DFT results

| Compound | Case | Method | Remark | Infrared band strength per cell for out-of-plane polarisation [km/mol] |
|---|---|---|---|---|
| clean Si(001)-2×1 | band of the rock of SiH3 bonded to Si (mixed with the antisymmetric Si-C stretch of C bonded to four Si; rock of SiH2 bonded to C and Si; the higher in wavenumber of 2 such; one mode per cell) at the reacting site after the step Si2H6(g) → Si2H5* + H* (at the two atoms of one dimer (bare Si and bare C)), 2.4 nm² cell | rev-vdW-DF2 | not checked against measurements; the product may have lower forms; less sure, as it couples to atoms that were held | 0.0 |
| amorphous SiO2 with 4.1 OH/nm² | band of the Si-O stretch of O bonded to Hf and Si (mixed with the Si-O stretch of OH bonded to Si; motion of the slab's own bonds; the higher in wavenumber of 2 such; one mode per cell) at the reacting site after the step O-H* + O-Hf(C5H5)(NMe2)2* → (O)2Hf(C5H5)(NMe2)* + HNMe2 (earlier: HfCp(NMe2)3 binds at O-H and loses NMe2 as HNMe2), 1.5 nm² per periodic cell | DFT (PBEsol) | not checked against measurements; one small patch, and a learned potential made the glass; the product may have lower forms | 410 |